Q: What does r²SCAN on HSE06 geometries give for a B dopant on an Al site in w-AlN (charge +1, spin 1/2, about Cs symmetry, nucleus: Al with 4 N at 1.87 to 1.90 Å, 1.9 Å from the atom with the most spin)?
A: The ²⁷Al quadrupolar coupling constant is 5.10 MHz and the Voronoi spin population of the atom is 0.000 electrons.

Task: estimate the PBEsol on HSE06 geometries result for interstitial O in alpha-Al2O3 (R-3c) (charge -1, spin 1/2, about C2 symmetry, nucleus: Al with 6 O at 1.86 to 1.99 Å, 2.78 Å from the atom with the most spin, mean of 2 alike) (remark: this charge is never the stable one; the sign means little, as η is near 1).
Answer: ²⁷Al quadrupolar coupling constant -1.19 MHz